DFT results

At the transition-state theory on r²SCAN+rVV10 level, the reaction O-H* + Ru(acac)2(CO)2 → O-Ru(acac)(CO)2* + Hacac (Ru(acac)2(CO)2 = bis(acetylacetonato)dicarbonylruthenium) at a full inhibitor layer of (dimethylamino)trimethylsilane (bound by SiMe3(NMe2) + H* → SiC3H9* + C2H7N; 0.7 per nm²) on methylated amorphous SiO₂ with 2.8 Si-CH₃/nm² and 1.4 OH/nm² (model of SiOCH) (at a gas pressure of 10 Pa, in a 1.45 nm² simulation cell) (remark: not checked against measurements; from a constrained structure, not a true saddle; one patch of a glass that a learned potential made; the slab may have a lower form; the top may be a constrained point on the way into the layer; with estimated vibrations) shows a log10 of the net rate per site in s⁻¹, ignoring competing reactions (150 °C) of -18.5, a log10 of the net rate per site in s⁻¹, ignoring competing reactions (250 °C) of -15.5 and a log10 of the net rate per site in s⁻¹, ignoring competing reactions (350 °C) of -13.5.
According to r2SCAN meta-GGA, a Ga atom (bonded to 5 O; 3.87 Å from the defect) at an O vacancy holding one H (charge -1; as H on metal; the missing O was bonded to 1 In, 1 Ga and 2 Zn; nearest metals Zn at 1.9 Å, Ga at 1.9 Å, In at 2.3 Å, Zn at 2.4 Å and Ga at 3.5 Å) in underdense amorphous InGaZnO₄ of density 5.53 g/cm³ (remark: such values missed their lab check; a learned potential made the glass; it may ionize in a larger cell; metals trap two of the electrons, and in HSE06 such forms are almost never as stable as charge +1; the sign means little, as η is near 1) has a quadrupole coupling C_Q of ⁷¹Ga of 14.8 MHz and a field-gradient asymmetry η of 0.91.
According to ωB97M-V/SMD//B3LYP-D4 with no outer waters, [MoO₂F₂(OH)₂]³⁻(aq) (spin-1/2, in a distorted octahedral environment) has a HOMO energy of -6.468 eV, a LUMO energy (may be a diffuse state) of 1.107 eV, a continuum solvation energy of -1940.2 kJ/mol and a dipole moment (about the center of mass) of 2.67 D.
At the LDA on r²SCAN+rVV10 geometries level, a short-circuited Pt(001)/PbTiO₃(001)/Pt(001) capacitor with a tetragonal P4mm film (17 cation planes thick, ending in PbO, fcc Pt strained to fit the film, abrupt single-domain model, with Ca in place of all the outermost cations at its top interface) (remark: not checked against measurements; carriers spilled into the film in r2SCAN+rVV10, so barriers and fields reflect a pinned band edge, not the interface) shows a difference between the polarities in the two interfaces' mean electron barrier (polarized up minus down) of -0.75 eV.
According to transition-state theory on r²SCAN+rVV10, H2O adsorbed on a full inhibitor layer of (dimethylamino)trimethylsilane (bound by SiMe3(NMe2) → SiC5H14N* + ½ H2; 2.0 per nm²) on W (110), bare (supercell area of 1.48 nm²) (remark: this method missed its lab check on layers' densities and losses) has a log10 of the rate constant of molecular desorption in s⁻¹ (150 °C) of 12.6.
At the r²SCAN + Boltzmann transport with a constant mean free path level, HfMoP [P-62m] (r2SCAN structure) (remark: this method missed its lab check; the mean Hall coefficient's sign depends on the scattering that is assumed; the bands' parts of the mean Hall coefficient nearly cancel, so unequal scattering could change even its sign; so anisotropic that a polycrystal's value can lie far from the mean) shows an ordinary weak-field Hall coefficient at 295 K (negative if electron-like) (field along a) of 6.27 ×10⁻¹⁰ m³/C, an ordinary weak-field Hall coefficient at 295 K (negative if electron-like) (field along c) of -6.53 ×10⁻¹⁰ m³/C and an ordinary weak-field Hall coefficient at 295 K (negative if electron-like) (averaged over directions) of 2.00 ×10⁻¹⁰ m³/C.
At the r²SCAN-D4//ωB97X-D3(BJ) level, gaseous H3PO4 (name: phosphoric acid) (remark: not checked against measurements) shows an adiabatic ionization energy of 10.28 eV.
According to r²SCAN+rVV10//PBE0-D3(BJ), the gas-phase reaction Si(CH3)3(OC(CF3)(CHC(CF3)(O))) → Si(CH3)2(OC(CF3)(CHC(CF3)(O))) + CH3 has a reaction enthalpy at 298 K of 118.5 kJ/mol.
At the r²SCAN+rVV10 level, tricarbonyl(trimethylenemethane)ruthenium adsorbed on a full inhibitor layer of acetic acid (bound by AcOH + OH* → C2H3O2* + H2O; 3.9 per nm²), less one molecule per cell, on amorphous Ta₂O₅ with 4.7 OH/nm² (supercell area of 1.27 nm²) (remark: not checked against measurements; one patch of a glass that a learned potential made; the slab has a lower form) shows a molecular adsorption energy (negative if bound) of -1.16 eV.
According to rev-vdW-DF2, the band of the O-H stretch of OH bonded to two Al (the lower in wavenumber of 2 such; one mode per cell) at the reacting site before the step O-H* + SiCl4 → O-SiCl3* + HCl on hydroxylated α-Al₂O₃(0001) surface with 15.3 bridging OH groups per nm² (simulation cell of 1.4 nm²) has a mean length of the stretching bonds of 0.972 Å.
At the PBE0-D3(BJ) level, the gas-phase reaction Ta(vinyl)F4 → TaHF4 + C2H2 (remark: not checked against measurements; the saddle lies below the separated products) shows an activation enthalpy at 298 K (one step) of 209.6 kJ/mol and an activation entropy at 298 K and 1 bar (one step) of -1 J/(mol K).
According to r²SCAN+rVV10, pivalic acid adsorbed on NH₂/NH-terminated amorphous Si₃N₄ (4.3 NH₂/nm², 4.3 NH/nm²) (supercell area of 1.16 nm²) (remark: one patch of a glass that a learned potential made; the slab has a lower form) has a shortest distance from the molecule's H to the surface's N of 1.59 Å, a shortest distance from the molecule's O to the surface's H of 1.98 Å, an elongation of the molecule's most stretched O-H bond on adsorption of 8 % and a net Bader charge of the adsorbed molecule of -0.09 e.